Simulation summary

* MoBr4 adsorbed on Mo(110) precovered with 10.7 CO per nm², 1.12 nm² cell: rev-vdW-DF2 (remark: it may split as it lands; a ligand has nearly left the adsorbed molecule) shortest Br-Mo distance (adsorbate Br, surface Mo) 2.65 angstrom, d_max(Mo-Br) within the adsorbate 3.10 angstrom